First-principles data

With r2SCAN, with a whole hole, we obtain for Co3Si [Cmcm] (element: Si, hole: whole) a full-core-hole (FCH) Si 1s photoabsorption cross section at the lowest-energy peak of 0.197 Mb.
With r2SCAN, with a whole hole, we obtain for rhombohedral Hf₂Mn₃SiH₃ [R3m, rhombohedral] (element: Si, hole: whole) a full-core-hole (FCH) Si 1s photoabsorption cross section at the lowest-energy peak of 0.290 Mb.